Simulation summary

BaPd2InGe(100) surface (P4/nmm), t_film = 9.0 Å by WC (remark: doubtful: it includes the strain energy of another functional's geometry) -> surface energy 0.84 J/m2
NpNi2Si2 (I4/mmm) by PBEsol+SOC -> density of states within about 0.4 eV of the Fermi level 1.488 states/eV per atom, largest spin moment on one atom 2.959 μB, largest orbital moment on one atom, in size 2.956 μB
Sr2Pd4As3(100) surface (I-4m2), t_film = 6.4 Å by DFT-LDA (remark: doubtful: it includes the strain energy of another functional's geometry) -> surface energy 1.31 J/m2
Fr2ScAgCl6(110) surface (Fm-3m), t_film = 14.7 Å by HSE -> ionization energy 7.71 eV
RbNa2AcI6 (R3), neutral I-site vacancy (VI) (3-fold site), calculated in a cell of 30 atoms by HSE -> computed widest gap near the Fermi level 3.085 eV, computed gap between filled and empty levels 0.894 eV, net spin moment of the cell 1 μB, largest spin moment on one atom 0.129 μB
Al4P2AsSb (Amm2), neutral Al on the Sb site (AlSb), calculated in a cell of 32 atoms by HLE17 -> net spin moment of the cell 0.011 μB, largest spin moment on one atom 0.000 μB
HfTeSe4, two-dimensional crystal by HSE -> computed widest gap near the Fermi level 1.509 eV, computed gap between filled and empty levels 1.509 eV
Fe4CoPd2Ni (I4/mmm) by BEEF-vdW -> density of states within about 0.4 eV of the Fermi level 0.842 states/eV per atom, spin polarisation near the Fermi level -58.21 %, largest spin moment on one atom 2.751 μB
MgSc2Ni (P4/mmm) by GGA-PBEsol -> density of states within about 0.4 eV of the Fermi level 0.807 states/eV per atom
YScPd4Sn2 (R-3m), In-for-Sn substitution (InSn), 1-in-8 replacement by r²SCAN -> density of states within about 0.4 eV of the Fermi level 0.467 states/eV per atom
Sc4WRu5(101) surface (P4/mmm), t_film = 12.3 Å by r²SCAN -> mean distance to the nearest neighbour 2.623 Å, distance between the film's outermost nuclei 11.58 Å, shortest distance between two atoms 2.383 Å
SrPt2ZnGe(100) surface (I-4m2), t_film = 4.3 Å by HISS (remark: doubtful) -> work function 3.48 eV
Ag7Cu (Fm-3m) by r2SCAN+D3(BJ) -> density of states within about 0.4 eV of the Fermi level 0.256 states/eV per atom
Sn5Ge5Si2 (Pm), C-for-Ge substitution (CGe) (next to 2 Ge and 2 Sn), 1-in-10 replacement by GGA-PBEsol -> density of states within about 0.4 eV of the Fermi level 0.154 states/eV per atom
Ta2SnO6(110) surface (C2/m), t_film = 7.1 Å by HSE (remark: doubtful: the cells may differ in a second way, such as a distortion that only some of them made, so their differences needn't come from the stated change) -> computed band gap 3.87 eV
Ba2MgTeO6 (Fm-3m), Rb substituting for Ba, 1 in 8 by r2SCAN+D3(BJ)+SOC -> computed widest gap near the Fermi level 3.003 eV, computed gap between filled and empty levels 0.000 eV
AgCoCl3, two-dimensional crystal by GGA-PBEsol -> largest spin moment on one atom 2.363 μB
TiMo5PtAl (Pmm2) by HSE -> formation energy -0.23 eV/atom
TiNi9Sb2 (P4/mmm), neutral Ni-site vacancy (VNi) (site 3 of 4), 48-site supercell, all Δμ = 0 relative to the elemental phases by PET-OMat-S (machine-learned potential) -> formation energy 0.52 eV
La2In (Pnma), (010) surface, 11.1 Å film by BEEF-vdW (remark: doubtful: it includes the strain energy of another functional's geometry) -> surface energy 0.79 J/m2
SrCa2Zn9 (R-3m) by r²SCAN -> bulk modulus 59 GPa
Ti2Ru3Ir3Al4 (Imm2), neutral Al-on-Ru antisite (site 2 of 3), 24-atom cell by r²SCAN -> density of states within about 0.4 eV of the Fermi level 0.187 states/eV per atom
Zr5NbC6(010) surface (C2/m), t_film = 14.7 Å by r²SCAN -> computed band gap 0.00 eV
SrCa2Ga2 (I4/mmm) by GGA-PBEsol -> elastic constant C33 60.88 GPa, elastic constant C44 17.64 GPa, Poisson's ratio (Hill average) 0.272, longitudinal speed of sound in a polycrystal 3.932 km/s, transverse speed of sound in a polycrystal 2.200 km/s, elastic Debye temperature 234.6 K
NbWO4 (I4_1md), neutral W-site vacancy (VW), calculated in a cell of 36 atoms by HSEsol -> density of states within about 0.4 eV of the Fermi level 0.191 states/eV per atom
La7Ac (Fm-3m) by MACE-MPA-0 (machine-learned potential) -> volume 37.9 Å³/atom
Mg2Cd3STe4 (R3m) by HISS -> computed band gap 2.08 eV
AuAg5(101) surface (P4/mmm), t_film = 11.2 Å by HSE (remark: doubtful: it includes the strain energy of another functional's geometry) -> surface energy 0.91 J/m2
VIn2Ga2 (Fmmm) by MACE-MPA-0 (machine-learned potential) -> bulk modulus 65 GPa
CuCrO2 (C2/m) by GGA-PBEsol -> lattice constant a 4.930 Å, lattice constant b 2.958 Å, lattice constant c 5.962 Å
ScCo4Sb2 (P4_2/mnm) by MACE-MPA-0 (machine-learned potential) -> lowest optical phonon at the zone centre (negative if imaginary) 47.30 cm⁻¹
Ni8CuAg5 (Amm2) by MACE-MPA-0 (machine-learned potential) -> bulk modulus 130 GPa